Compound  Space group  System  Functional  Remark  Result  experimental value
ZrTiGe  I4/mmm, No. 139  -  PET-OMat-S (machine-learned potential)  without LO-TO splitting  maximum zone-center phonon frequency (no LO-TO splitting) 300 cm-1  -
(001) MgZrRh surface  Pnma, No. 62  8.2 Å film  HSE06  -  mean density of states in a window of roughly ±0.2 eV centred on E_F 0.621 states/eV per atom  -
(11-20) ordered Hf0.5Zr0.5N surface  P-6m2, No. 187  7.9 Å film  optB88-vdW  doubtful: it includes the strain energy of another functional's geometry  E_surf 2.79 J/m²  -
LaPtAlO6  P312, No. 149  neutral v(O) defect, 27-atom cell  r2SCAN  -  maximum host-atom displacement 0.435 Å  -
AgGaTe2  Pmn21, No. 31  -  r2SCAN  -  unit cell dimension a 4.448 Å; length of lattice vector b 8.885 Å; unit-cell parameter c 6.281 Å; density ρ 5.791 g cm⁻³; ⟨d_NN⟩ 2.624 Å; mean nearest-neighbour (NN) distance of gallium for a coordination number of 4 2.680 Å  AgGaTe2 (chalcopyrite, I-42d): density = 6.05 g/cm³ (X-ray)
Mo6SnSe8  R-3  -  HSE06  doubtful: the cells may differ in a second way, such as a distortion that only some of them made, so their differences needn't come from the stated change  mean density of states in a window of roughly ±0.4 eV centred on E_F 0.337 states/eV per atom  -
Mg4YAg  Pmma  Zn substituting for Mg (next to 2 Ag, 8 Mg and 2 Y), 1 in 16  HSE06  -  mean density of states in a window of roughly ±0.4 eV centred on E_F 0.391 states/eV per atom  -
Hf2S3Te  C2/m  -  HISS+SOC  -  calculated E_g 0.66 eV  -
LaPtAuSi2  P4/nmm, No. 129  -  AM05  doubtful: it includes the strain energy of another functional's geometry  heat of formation -0.99 eV/atom  -
(010) Ir2Si surface  Pnma, No. 62  4.0 Å film  PBEsol  -  mean density of states in a window of roughly ±0.2 eV centred on E_F 1.063 states/eV per atom  -
ScIn4GaN6  P3, No. 143  neutral v(In) defect (site 1 of 2), 36-atom cell, from the pure elements  PBEsol  -  formation energy E_f 6.59 eV  -
TiMoC  -  (110) surface slab, about 8 Å thick, with V for the outermost Ti  r2SCAN  -  mean density of states in a window of roughly ±0.2 eV centred on E_F 0.673 states/eV per atom  -